Formula, Space group, Case, Method, Remark, Result
α-Al2O3, R-3c, "C on Al's site, net spin 0 μB at charge -1 and 1 μB at charge -2, in a metastable form at charge -1", r2SCAN, it has rearranged away from the named sites; one charge is never the lowest (negative U), mass-weighted displacement ΔQ between the charge states (-1/-2) 6.12 amu^½ Å; largest displacement of an atom between the charge states (-1/-2) 0.95 Å
interstitial hydrogen near the 4H-SiC(0001)/Al2O3 interface, -, "interface 2, 4H-SiC(000-1) (C face) against a-Al2O3, site 0.2 Å into the Al2O3, nearest neighbours 1 C for charge +1 and 1 C for charge -1", HSE06, one site in one model; includes a wider rearrangement of the stack; not converged with the cell's size; this method missed its lab check; includes rebonding, mass-weighted displacement ΔQ between the charge states (+1/-1) 23.3 amu^½ Å